A-La2O3, point defect Sb_{La}, charge -1, spin 1/2, about Cs symmetry, nucleus: La with 7 O at 2.34 to 2.77 Å, 4.03 Å from the atom with the most spin, mean of 2 alike by DD-PBE0 on HSE06 geometries (remark: this charge is never the stable one; the isotropic part lacks core polarization) -> isotropic hyperfine constant a_iso of ¹³⁹La 21.8 MHz, anisotropic ¹³⁹La hyperfine coupling constant b (A∥ = a + 2b) 3.02 MHz
ordered Hf0.5Zr0.5O2 in Pc, W_{Hf}-La_{Hf} complex, polar orthorhombic phase, Hf and Zr in alternate (001) planes, charge -1, spin 1, about C1 symmetry, nucleus: La with 8 O at 2.23 to 2.92 Å, part of the defect, 3.68 Å from the atom with the most spin by DD-PBE0 on HSE06 geometries (remark: hardly checked against measurements for such a metal; the isotropic part lacks core polarization) -> isotropic hyperfine constant a_iso of ¹³⁹La 1.18 MHz, anisotropic ¹³⁹La hyperfine coupling constant b (A∥ = a + 2b) 0.62 MHz